Calculated properties

crystal  space group  case  theory  remark  result
cubic Mn₃Ge  No. 221  under +3% shear between [001] and [110]  mBEEF  doubtful  total energy per atom referenced to zero strain 2.499 meV/atom; shear stress τ 2.550 GPa
tetragonal indium monobismuthide  No. 129  (110) biaxial strain, ε = +2.4%  r²SCAN  doubtful  total energy per atom referenced to zero strain 4.576 meV/atom
trigonal InGa₅AsSb₅  No. 156  +1.2% [0001] uniaxial strain  AM05  -  total energy per atom referenced to zero strain 1.108 meV/atom; applied uniaxial stress (σ > 0 for tension) 1.112 GPa
LaCoNb2O7Br  P4/mmm  +1.5% biaxial strain in the (001) plane, other dimensions held  PET-OMat-S (machine-learned potential)  -  total energy per atom referenced to zero strain 5.499 meV/atom; avg. in-plane stress (+ = tension) 3.625 GPa
orthorhombic disilicon dinitride oxide  No. 36  under +3.6% shear between [100] and [001]  TM  -  total energy per atom referenced to zero strain 2.776 meV/atom; shear stress τ 2.081 GPa
tetragonal AgCu₃Zn₄  No. 123  -0.75% [001] uniaxial strain  r2SCAN+D3(BJ)  doubtful: the k-mesh, or the interpolation on it, may be too coarse  total energy per atom referenced to zero strain 0.174 meV/atom; applied uniaxial stress (σ > 0 for tension) -0.672 GPa
tetragonal Pb₄Ga₄GeS₁₂  No. 114  (001) biaxial strain, ε = +3.6%  r²SCAN  -  total energy per atom referenced to zero strain 11.78 meV/atom; avg. in-plane stress (+ = tension) 2.018 GPa
tetragonal YbCo₂Ga₂  No. 139  under biaxial strain of -3% in the (001) plane, other dimensions fixed  MACE-MPA-0 (machine-learned potential)  -  total energy per atom referenced to zero strain 18.68 meV/atom; avg. in-plane stress (+ = tension) -6.473 GPa
Sb4As2TeS3  Cm  +1.6% uniaxial strain along [010], other dimensions held  r2SCAN+D3(BJ)  -  total energy per atom referenced to zero strain 1.741 meV/atom; applied uniaxial stress (σ > 0 for tension) 1.378 GPa
rhombohedral Fe₃AlN₄  No. 160  (0001) biaxial strain, ε = +2.4%  MACE-MPA-0 (machine-learned potential)  -  total energy per atom referenced to zero strain 10.38 meV/atom; avg. in-plane stress (+ = tension) 6.502 GPa
hexagonal Hf₂ScN  No. 194  (101̄0) biaxial strain, ε = -1.5%  r²SCAN  doubtful  total energy per atom referenced to zero strain 7.127 meV/atom
orthorhombic Ta₅Rh  No. 65  uniaxially strained by +3% along [100], zero transverse strain  BEEF-vdW  -  total energy per atom referenced to zero strain 12.71 meV/atom; applied uniaxial stress (σ > 0 for tension) 7.761 GPa
Ge3SeTe2  Pmmn  -2.4% uniaxial strain along [100]  PET-OMat-S (machine-learned potential)  -  total energy per atom referenced to zero strain 2.484 meV/atom; applied uniaxial stress (σ > 0 for tension) -1.286 GPa
tetragonal Ba₄Mg₄AlGa₃  No. 107  +1.5% [110] uniaxial strain  r²SCAN  -  total energy per atom referenced to zero strain 1.148 meV/atom; applied uniaxial stress (σ > 0 for tension) 0.874 GPa
Al2NP  R3m  +0.8% biaxial strain in the (10-10) plane  r2SCAN+D3(BJ)  -  total energy per atom referenced to zero strain 1.541 meV/atom; avg. in-plane stress (+ = tension) 2.184 GPa
WMoGeSi3  P4mm  +1.5% biaxial strain in the (001) plane  PET-MAD-S 1.6 (machine-learned potential)  -  total energy per atom referenced to zero strain 7.987 meV/atom; avg. in-plane stress (+ = tension) 6.148 GPa
orthorhombic LaTeO  No. 64  (001) biaxial strain, ε = +1%  SevenNet-l3i5 (machine-learned potential)  -  total energy per atom referenced to zero strain 1.650 meV/atom; avg. in-plane stress (+ = tension) 1.110 GPa
HfRhPb  Pnma  +1.5% uniaxial strain along [100], other dimensions held  MACE-MPA-0 (machine-learned potential)  -  total energy per atom referenced to zero strain 1.606 meV/atom; applied uniaxial stress (σ > 0 for tension) 1.667 GPa
Pt2Pd3Cu  P4/mmm  -0.8% uniaxial strain along [100]  PET-OMat-S (machine-learned potential)  -  total energy per atom referenced to zero strain 0.469 meV/atom; applied uniaxial stress (σ > 0 for tension) -1.301 GPa
hexagonal Ta₂Nb₂VN₅  No. 187  (0001) biaxial strain, ε = -1.5%  PET-OMAD-S (machine-learned potential)  -  total energy per atom referenced to zero strain 9.918 meV/atom; avg. in-plane stress (+ = tension) -10.66 GPa
AgCuF6  P312  +3.6% shear strain between [1-100] and [0001]  r²SCAN  -  total energy per atom referenced to zero strain 2.192 meV/atom; shear stress τ 1.635 GPa
rhombohedral ScNiCr₂O₆  No. 146  -1.2% [112̄0] uniaxial strain  MACE-MPA-0 (machine-learned potential)  -  total energy per atom referenced to zero strain 1.049 meV/atom; applied uniaxial stress (σ > 0 for tension) -2.651 GPa
2H-aluminium nitride  -  under +1.5% shear between [11̄00] and [112̄0]  MEAM (force field)  -  total energy per atom referenced to zero strain 0.458 meV/atom; shear stress τ 0.939 GPa
Ruddlesden-Popper distrontium titanate  No. 139  uniaxially strained by +4.5% along [110], zero transverse strain  PBEsol  -  total energy per atom referenced to zero strain 18.32 meV/atom; applied uniaxial stress (σ > 0 for tension) 9.530 GPa